First-principles data

Crystal  Space group  Theory  Result
CrF5Mg  #14  r2SCAN+U shifted to the HSE06 gap  n (E ∥ c, λ = 589 nm) 1.48; index of refraction for 589 nm light polarized perpendicular to the bc-plane 1.49; refractive index along the b axis at 589 nm 1.50
Br2CY2  #164  r2SCAN+rVV10 shifted to the HSE06 gap  RI at 589 nm (polarization ⊥ c) 2.56; n (E ∥ c, λ = 589 nm) 2.64
C9H12BIO5  P-1  r2SCAN+rVV10 shifted to the HSE06 gap  refractive index for 589 nm light polarised at an angle of 38° to the b-axis 1.59; refractive index for 589 nm light polarised at an angle of 29° to the a-axis 1.82; refractive index at 589 nm at 9° to the c axis 1.95
AlNa3S3  #14  r2SCAN shifted to the HSE06 gap  refractive index along the b axis at 589 nm 1.96; refractive index (589 nm, nearly ⊥ bc plane) 1.97; refractive index at 589 nm at 9° to the c axis 1.98
BiFO2Zn  #11  r2SCAN+rVV10 shifted to the HSE06 gap  refractive index for 589 nm light polarised at an angle of 24° to the a-axis 2.00; refractive index along the b axis at 589 nm 2.11; refractive index at 589 nm at 22° to the c axis 2.14
Cl7In2Mg2Na  #12  r2SCAN+rVV10 shifted to the HSE06 gap  refractive index at 589 nm at 33° to the c axis 1.93; refractive index along the b axis at 589 nm 1.93; refractive index for 589 nm light polarised at an angle of 22° to the a-axis 1.95
TlFeTiS3  P-1  r2SCAN shifted to the HSE06 gap  refractive index at 589 nm at 24° to the c axis 3.08; refractive index for 589 nm light polarised at an angle of 13° to the b-axis 3.25; refractive index for 589 nm light polarised at an angle of 17° to the a-axis 3.46
CeCl6CsPd  #5  r2SCAN+U shifted to the HSE06 gap  refractive index for 589 nm light polarised at an angle of 38° to the a-axis 1.63; refractive index along the b axis at 589 nm 1.78; refractive index at 589 nm at 48° to the c axis 1.79
CoI6Np  #12  r2SCAN+U+rVV10 shifted to the HSE06 gap  refractive index for 589 nm light polarised at an angle of 31° to the a-axis 2.43; refractive index at 589 nm at 32° to the c axis 2.59; refractive index for 589 nm light polarised at an angle of 45° to the b-axis 2.60
Ho4N2S3  #12  r2SCAN shifted to the HSE06 gap  refractive index at 589 nm at 49° to the c axis 2.50; refractive index for 589 nm light polarised at an angle of 11° to the a-axis 2.55; refractive index along the b axis at 589 nm 2.56
Br6Fr2Pu  #164  r2SCAN+rVV10 shifted to the HSE06 gap  RI at 589 nm (polarization ⊥ c) 2.01; n (E ∥ c, λ = 589 nm) 2.09
Ba2O6RuTh  #12  r2SCAN shifted to the HSE06 gap  refractive index along the b axis at 589 nm 2.20; refractive index at 589 nm at 6° to the c axis 2.22; refractive index (589 nm, nearly ⊥ bc plane) 2.32